DFT results

According to hybrid DFT (HSE06), C4CoHgN4SSe3 [P1] (in the CdHgC4N4Se3S lattice) has a magnetic moment per atom of 0.21 Bohr magnetons per atom.
At the DFT (r2SCAN) level, AgAu3Ni2 [P4/mmm] shows a magnetic moment per atom of 0.15 Bohr magnetons per atom.
According to BLYP, CuNi5 [P4/mmm] has a magnetic moment per atom of 0.47 Bohr magnetons per atom.
At the DFT (LDA) level, Cr2Fe [P-3m1] (2.5 GPa) shows a magnetic moment per atom of 0.61 Bohr magnetons per atom.